According to Boltzmann equation in r²SCAN+rVV10, KYTe2 (R-3m) has a share of the lattice thermal conductivity that is tunnelling between modes at 300 K by the Boltzmann equation in r2SCAN of 2.27 %, a ratio of the best direction's lattice thermal conductivity to the worst's at 300 K by the Boltzmann equation in r2SCAN of 1.74, a lattice thermal conductivity in its worst direction at 300 K by the Boltzmann equation in r2SCAN of 2.42 W/(m K), a mean width of the phonons, as a share of their frequency, at 300 K by the Boltzmann equation in r2SCAN of 1.34 % and a mean lattice thermal conductivity in r2SCAN with dispersion forces at 300 K of 3.6 W/(m K).

According to r2SCAN, NbMnCo4 (F-43m) has a shear modulus of 75 GPa and a Young's modulus of 199 GPa.

At the AMSET without the carriers' screening of phonons (r²SCAN's bands fitted to HSE06's, with spin-orbit coupling) level, orthorhombic lithium thiogallate shows a mobility of electrons at 600 K by AMSET of 24 cm²/(V s), a peak power factor with electrons at 600 K by AMSET of 2.5 μW/(cm K²), a Seebeck coefficient with 10¹⁹ electrons per cm³ at 600 K by AMSET of -262 μV/K, a peak figure of merit with electrons at 600 K for an assumed lattice of 0.14, a mobility of electrons at 600 K by AMSET along the second-best axis of 25 cm²/(V s) and a rate at which polar phonons scatter electrons in the pure crystal at 600 K of 146.1 per ps.

According to Ziman's formula (on r²SCAN's electron-phonon coupling, with PBEsol's spin-orbit correction), ScHfGe4 (Amm2) has a rise of the phonon-limited resistivity with temperature at 300 K in r2SCAN, with any correction for spin-orbit coupling of 0.367 % per K.